* tricarbonyl(1,3-cyclohexadiene)ruthenium adsorbed on amorphous SiO2 with 4.1 OH per nm², coverage 0.69 per nm², intact: r²SCAN+rVV10 (remark: one small patch, and a learned potential made the glass; the surface is metastable, as it has a lower form) net Bader charge on the adsorbate 0.03 e, vacuum level shift on adsorption -0.22 eV
* non-crystalline InGaZnO4 formed by cooling at 270 kelvin per picosecond, nearest metal to an H on metal at interstitial H (charge -1): HSE06 ΔSCF on r²SCAN geometries (remark: not checked against measurements; a learned potential made the glass; some sites aren't minima in HSE06; some sites include a lasting rearrangement of the glass; most sites probably have a lower form) scatter (1σ) of the core-level Zn 2p binding-energy shift (over 14 sites where that is Zn) 0.35 eV